formula & symmetry & case & theory & result \\
\hline
trigonal Al$_{2}$Si$_{2}$Y & P$\bar{3}$m1 & (11$\bar{2}$0) slab, film 8.4 angstroms in thickness & PBEsol & mean nearest-neighbour distance 2.563 angstrom; vertical distance between the film's topmost and bottommost nuclei 6.589 angstrom; minimum interatomic distance 2.482 angstrom \\
orthorhombic ordered W$_{0.5}$Mo$_{0.5}$N & Imm2 & (100) slab, film 4.3 angstroms in thickness & PBEsol & mean nearest-neighbour distance 2.077 angstrom; vertical distance between the film's topmost and bottommost nuclei 2.682 angstrom; minimum interatomic distance 2.040 angstrom \\
cubic cesium chloride (CsCl) & Pm$\bar{3}$m & (110) slab, film 16.8 angstroms in thickness & LDA & mean nearest-neighbour distance 3.416 angstrom; vertical distance between the film's topmost and bottommost nuclei 14.00 angstrom; minimum interatomic distance 3.400 angstrom \\
rhombohedral F$_{2}$I$_{2}$KY & R3m & nanosheet, 2-layer & PBE+D3(BJ) & mean nearest-neighbour distance 2.637 angstrom; separation of the outermost nuclei along the surface normal 18.89 angstrom; average layer-to-layer distance 10.86 angstrom \\
rhombohedral cadmium chloride (CdCl$_{2}$) & R$\bar{3}$m & nanosheet, 2-layer & PBE+D3(BJ) & mean nearest-neighbour distance 2.656 angstrom; separation of the outermost nuclei along the surface normal 8.823 angstrom; average layer-to-layer distance 5.904 angstrom \\
rhombohedral bismuth & - & (11$\bar{2}$0) slab, film 6.9 angstroms in thickness & PBE & mean nearest-neighbour distance 2.953 angstrom; vertical distance between the film's topmost and bottommost nuclei 4.295 angstrom; minimum interatomic distance 2.856 angstrom \\
Nb & Im-3m & (110) surface, 7.0 Å film & PBE & mean nearest-neighbour distance 2.813 angstrom; vertical distance between the film's topmost and bottommost nuclei 4.550 angstrom; minimum interatomic distance 2.813 angstrom \\
Sb2Se3 & Pnma & sheet, 2 layers & PBE+D3(BJ) & mean nearest-neighbour distance 2.676 angstrom; separation of the outermost nuclei along the surface normal 11.23 angstrom; average layer-to-layer distance 5.964 angstrom \\
CoCu2 & I4/mmm & (100) surface, 4.9 Å film & PBEsol & mean nearest-neighbour distance 2.335 angstrom; vertical distance between the film's topmost and bottommost nuclei 3.674 angstrom; minimum interatomic distance 2.133 angstrom \\
trigonal MoN$_{2}$Ti & P$\bar{3}$m1 & (10$\bar{1}$0) slab, film 5.0 angstroms in thickness & PBE & mean nearest-neighbour distance 2.047 angstrom; vertical distance between the film's topmost and bottommost nuclei 3.688 angstrom; minimum interatomic distance 1.962 angstrom \\
cobalt (Co) & - & thin film exposing the (10$\bar{1}$0) face, approximately 11 Å thick, with Rh on the outermost Co sites & PBE & mean nearest-neighbour distance 2.471 angstrom; separation of the outermost nuclei along the surface normal 9.615 angstrom; distance from a substituted site to the nearest host atom in the film 2.516 angstrom \\
rhombohedral GeSSeSn & R3m & (11$\bar{2}$0) slab, film 6.0 angstroms in thickness & PBEsol & mean nearest-neighbour distance 2.480 angstrom; vertical distance between the film's topmost and bottommost nuclei 3.959 angstrom; minimum interatomic distance 2.333 angstrom \\
rocksalt tin arsenide & - & (001) slab, film 8.6 angstroms in thickness & PBEsol & mean nearest-neighbour distance 2.806 angstrom; vertical distance between the film's topmost and bottommost nuclei 5.628 angstrom; minimum interatomic distance 2.798 angstrom \\
Tl3InGa2C3 & P-62m & (10-10) surface, 16.0 Å film & PBEsol & mean nearest-neighbour distance 2.346 angstrom; vertical distance between the film's topmost and bottommost nuclei 16.06 angstrom; minimum interatomic distance 1.922 angstrom \\
trigonal lutetium fluoride (LuF$_{3}$) & P$\bar{3}$c1 & (0001) slab, film 3.4 angstroms in thickness & PBE & mean nearest-neighbour distance 2.260 angstrom; vertical distance between the film's topmost and bottommost nuclei 2.212 angstrom; minimum interatomic distance 2.209 angstrom \\
orthorhombic Al$_{4}$As$_{2}$InP$_{3}$ & Imm2 & (100) slab, film 6.0 angstroms in thickness & PBEsol & mean nearest-neighbour distance 2.397 angstrom; vertical distance between the film's topmost and bottommost nuclei 4.735 angstrom; minimum interatomic distance 2.350 angstrom \\
MnP-type palladium monosilicide & - & (001) slab, film 12.2 angstroms in thickness & PBEsol & mean nearest-neighbour distance 2.420 angstrom; vertical distance between the film's topmost and bottommost nuclei 10.98 angstrom; minimum interatomic distance 2.405 angstrom \\
orthorhombic Cl$_{2}$NiO$_{2}$Sn & Pmm2 & nanosheet, 2-layer & rev-vdW-DF2 & mean nearest-neighbour distance 2.185 angstrom; separation of the outermost nuclei along the surface normal 12.97 angstrom; average layer-to-layer distance 7.700 angstrom \\
monoclinic ordered Ga$_{0.75}$Al$_{0.25}$Sb & Cm & (010) slab, film 8.7 angstroms in thickness & PBEsol & mean nearest-neighbour distance 2.645 angstrom; vertical distance between the film's topmost and bottommost nuclei 7.182 angstrom; minimum interatomic distance 2.628 angstrom \\
PbFCl-type zirconium oxysulfide & - & (100) slab, film 7.2 angstroms in thickness & r²SCAN & mean nearest-neighbour distance 2.290 angstrom; vertical distance between the film's topmost and bottommost nuclei 6.688 angstrom; minimum interatomic distance 2.013 angstrom \\
La2GaAl2As & Imm2 & (010) surface, 4.3 Å film & PBEsol & mean nearest-neighbour distance 2.677 angstrom; vertical distance between the film's topmost and bottommost nuclei 2.679 angstrom; minimum interatomic distance 2.467 angstrom \\
B2 RuSc & Pm$\bar{3}$m & (110) slab, film 6.8 angstroms in thickness & PBE & mean nearest-neighbour distance 2.735 angstrom; vertical distance between the film's topmost and bottommost nuclei 4.496 angstrom; minimum interatomic distance 2.708 angstrom \\
Ga3Sc2AlN6 & P31m & (10-10) surface, 14.8 Å film & PBEsol & mean nearest-neighbour distance 1.929 angstrom; vertical distance between the film's topmost and bottommost nuclei 13.43 angstrom; minimum interatomic distance 1.858 angstrom \\
rocksalt magnesium sulfide & - & (001) slab, film 10.4 angstroms in thickness & PBEsol & mean nearest-neighbour distance 2.547 angstrom; vertical distance between the film's topmost and bottommost nuclei 7.933 angstrom; minimum interatomic distance 2.499 angstrom \\
cubic Hf$_{2}$ReZn & Fm$\bar{3}$m & (110) slab, film 6.9 angstroms in thickness & PBEsol & mean nearest-neighbour distance 2.751 angstrom; vertical distance between the film's topmost and bottommost nuclei 4.654 angstrom; minimum interatomic distance 2.658 angstrom \\
C11b tungsten disilicide & - & (110) slab, film 9.0 angstroms in thickness & LDA & mean nearest-neighbour distance 2.508 angstrom; vertical distance between the film's topmost and bottommost nuclei 6.865 angstrom; minimum interatomic distance 2.479 angstrom \\
tetradymite (Bi2Te2S) & R-3m & sheet, 2 layers & r2SCAN+D3(BJ) & mean nearest-neighbour distance 3.015 angstrom; separation of the outermost nuclei along the surface normal 17.21 angstrom; average layer-to-layer distance 10.18 angstrom \\
MgNiO2 & R-3m & (11-20) surface, 8.9 Å film & PBEsol & mean nearest-neighbour distance 2.020 angstrom; vertical distance between the film's topmost and bottommost nuclei 7.289 angstrom; minimum interatomic distance 1.942 angstrom \\
hexagonal graphite (carbon) & - & nanosheet, 3-layer & rev-vdW-DF2 & mean nearest-neighbour distance 1.423 angstrom; separation of the outermost nuclei along the surface normal 6.704 angstrom; average layer-to-layer distance 3.352 angstrom \\
orthorhombic GaIn$_{2}$P$_{3}$ & Imm2 & (100) slab, film 4.0 angstroms in thickness & LDA & mean nearest-neighbour distance 2.344 angstrom; vertical distance between the film's topmost and bottommost nuclei 2.498 angstrom; minimum interatomic distance 2.268 angstrom \\
trigonal ordered Cd$_{0.5}$Zn$_{0.5}$Se & P3m1 & (11$\bar{2}$0) slab, film 6.2 angstroms in thickness & PBEsol & mean nearest-neighbour distance 2.449 angstrom; vertical distance between the film's topmost and bottommost nuclei 4.623 angstrom; minimum interatomic distance 2.372 angstrom \\
orthorhombic AuCuSn$_{2}$ & Pnnm & (010) slab, film 7.3 angstroms in thickness & PBEsol & mean nearest-neighbour distance 2.645 angstrom; vertical distance between the film's topmost and bottommost nuclei 5.478 angstrom; minimum interatomic distance 2.624 angstrom \\